With r2SCAN, we obtain for a (010)-oriented surface of Rb4SrO4 (Cccm) an E_surf of 0.30 J/m2. Calculations on a (0001)-oriented surface of Ta2Ti2Au2N3 (R-3m) with r2SCAN yield an E_surf of 1.03 J/m2.